DFT results

We ran ωB97M-V//ωB97X-D3(BJ) on gaseous Al(NCO) (name: (isocyanato)aluminium) and found that its Al 3s contribution to the hole orbital after ionisation without geometry relaxation is 74 %, its Al 3p contribution to the hole orbital after ionisation without geometry relaxation is 14 %, its N 2s contribution to the hole orbital after ionisation without geometry relaxation is 5 % and its root-mean-square (RMS) radius of the orbital from which the electron is removed in vertical ionization is 1.5 Å.
We ran ωB97M-V//ωB97X-D3(BJ) on gaseous Al(OH)2 (name: dihydroxoaluminium) and found that its Al 3s contribution to the hole orbital after ionisation without geometry relaxation is 52 %, its O 2p contribution to the hole orbital after ionisation without geometry relaxation is 20 %, its Al 3p contribution to the hole orbital after ionisation without geometry relaxation is 19 %, its weight of the vertical-ionisation hole orbital outside the span of the occupied free-atom shells is 7 % and its root-mean-square (RMS) radius of the orbital from which the electron is removed in vertical ionization is 1.7 Å.
When gaseous Al(EtCp)Me (name: (ethylcyclopentadienyl)(methyl)aluminium) is calculated with ωB97M-V//ωB97X-D3(BJ), the Al 3s contribution to the hole orbital after ionisation without geometry relaxation is 40 %, the Al 3p contribution to the hole orbital after ionisation without geometry relaxation is 27 %, the C 2p contribution to the hole orbital after ionisation without geometry relaxation is 22 %, the C 2s contribution to the hole orbital after ionisation without geometry relaxation is 4 %, the weight of the vertical-ionisation hole orbital outside the span of the occupied free-atom shells is 5 % and the root-mean-square (RMS) radius of the orbital from which the electron is removed in vertical ionization is 2.0 Å.
We ran ωB97M-V//ωB97X-D3(BJ) on gaseous Al(EtCp) (name: (ethylcyclopentadienyl)aluminium) and found that its Al 3s contribution to the hole orbital after ionisation without geometry relaxation is 73 %, its Al 3p contribution to the hole orbital after ionisation without geometry relaxation is 16 %, its C 2p contribution to the hole orbital after ionisation without geometry relaxation is 8 % and its root-mean-square (RMS) radius of the orbital from which the electron is removed in vertical ionization is 1.8 Å.
We ran ωB97M-V//ωB97X-D3(BJ) on gaseous AlCl(NMe3) (name: chloro(trimethylamine)aluminium) and found that its Al 3s contribution to the hole orbital after ionisation without geometry relaxation is 54 %, its Al 3p contribution to the hole orbital after ionisation without geometry relaxation is 18 %, its Cl 3p contribution to the hole orbital after ionisation without geometry relaxation is 12 %, its N 2p contribution to the hole orbital after ionisation without geometry relaxation is 7 % and its root-mean-square (RMS) radius of the orbital from which the electron is removed in vertical ionization is 1.9 Å.